DFT results

[DFT-r2SCAN] interstitial O in amorphous InGaZnO4, charge -1, with O bonded to Ga at 2.03 Å, In at 2.21 Å, In at 2.54 Å (remark: a learned potential made the glass): Bader charge of that O = -0.88 e
[DFT-r2SCAN] O_i in a-In-Ga-Zn-O (In:Ga:Zn = 1:2:1), q = -1, d(O–Ga) = 1.85, 1.86, 1.89 Å (remark: a learned potential made the glass): Bader charge of that O = -1.25 e
[DFT-r2SCAN] interstitial O in amorphous In-Ga-Zn oxide (In:Ga:Zn = 2:3:1), charge -1, with O bonded to Ga at 1.95 Å, Ga at 1.95 Å, Zn at 1.98 Å (remark: a learned potential made the glass): Bader charge of that O = -1.05 e
[DFT-r2SCAN] interstitial O in amorphous In-Zn oxide (In:Zn = 1:3), charge -1, with O bonded to Zn at 1.88 Å, Zn at 2.12 Å, In at 2.15 Å (remark: a learned potential made the glass): Bader charge of that O = -0.96 e
[DFT-r2SCAN] interstitial O in non-crystalline Ga₂O₃, q = -1, d(O–Ga) = 1.82, 1.98, 1.99 Å (remark: a learned potential made the glass; a lower form of another sort isn't counted): Bader charge of that O = -1.16 e
[DFT-r2SCAN] interstitial O in amorphous In-Ga oxide (In:Ga = 3:1), charge -1, with O bonded to Ga at 1.96 Å, Ga at 2.00 Å, In at 2.17 Å (remark: a learned potential made the glass): Bader charge of that O = -0.95 e
[DFT-r2SCAN] interstitial oxygen in amorphous indium zinc oxide (In:Zn = 2:1), q = -1, d(O–In) = 2.13, 2.23, 2.36 Å (remark: a learned potential made the glass): Bader charge of that O = -0.99 e
[DFT-r2SCAN] interstitial oxygen in amorphous indium gallium oxide (In:Ga = 1:2), charge -1, with O bonded to Ga at 1.93 Å, Ga at 1.97 Å (remark: a learned potential made the glass; a lower form of another sort isn't counted): Bader charge of that O = -0.89 e